Calculated properties

With rev-vdW-DF2, we obtain for the band of the O-H stretch of weakly hydrogen-bonded OH bonded to Si (one mode per cell) at the reacting site before the step O-H* + O-HfI3* → (O)2HfI2* + HI (earlier: HfI4 binds at O-H and loses I as HI) on a-SiO2 surface at a coverage of 4.1 OH/nm² (computational cell 1.5 nm² in area) (remark: one small patch, and a learned potential made the glass) a mean length of the stretching bonds of 0.982 Å.